Calculated properties

| compound | symmetry | case | theory | remark | mean outward shift of the defect site's first shell of neighbours [Å] | largest shift of a host atom [Å] |
|---|---|---|---|---|---|---|
| Sc5Au4In | P4/mmm, no. 123 | point defect V_Sc^0 (site 1 of 3), 40-site supercell | r²SCAN | - | 0.174 | 0.300 |
| MgHf2Ga9 | P4/mmm, no. 123 | point defect V_Hf^0, 24-site supercell | PBEsol | - | -0.083 | 0.127 |
| MgPt6Sn | P4/mmm | neutral Mg-on-Sn antisite, 32-atom cell | r²SCAN | - | -0.025 | 0.028 |
| IrPt2CuAl8 | C222, no. 21 | point defect Al_Pt^0 (next to 8 Al and 2 Ir), 36-site supercell | r²SCAN | - | 0.076 | 0.238 |
| Mg6RhPt | C2/m | neutral Pt-on-Mg antisite (4-fold site), 32-atom cell | PBEsol | - | -0.065 | 0.141 |
| Hf2NbTe2 | I4/mmm, no. 139 | point defect Hf_Te^0, 25-site supercell | r2SCAN+D3(BJ) | - | 0.051 | 0.207 |
| ScBiFe2O6 | Amm2 | neutral O vacancy (next to 2 Fe and 1 Sc), 30-atom cell | HSE06 | not the ground state | 0.116 | 0.307 |
| La5InAl4 | P4/mmm, no. 123 | point defect V_La^0 (site 3 of 3), 40-site supercell | r²SCAN | - | -0.318 | 0.647 |
| Sc3ZrO6 | P2_1/m, no. 11 | point defect V_O^0 (site 4 of 6), 40-site supercell | r²SCAN | - | 0.038 | 0.060 |
| LiCl | F-43m, no. 216 | point defect V_Li^0, 54-site supercell | r²SCAN | - | 0.121 | 0.121 |
| Ga5As3Te3 | Pmm2, no. 25 | point defect V_Ga^0 (next to 3 As and 1 Te), 66-site supercell | r²SCAN | - | -0.272 | 0.609 |
| Cs2PtI6 | Fm-3m | neutral I vacancy, 36-atom cell | r²SCAN | - | 0.084 | 0.196 |
| CaYRh2 | P4/mmm, no. 123 | point defect V_Rh^0, 32-site supercell | r²SCAN | - | 0.007 | 0.015 |
| Ti2Cl3Br3 | P-62m, no. 189 | point defect V_Br^0, 24-site supercell | r2SCAN+D3(BJ) | - | 0.309 | 0.321 |
| Sn3Si5 | P-4m2, no. 115 | point defect V_Si^0 (next to 4 Si), 32-site supercell | PBEsol | - | -0.381 | 0.442 |
| RbKCa2Sb2 | P4mm | neutral Rb vacancy, 24-atom cell | r²SCAN | - | 0.001 | 0.132 |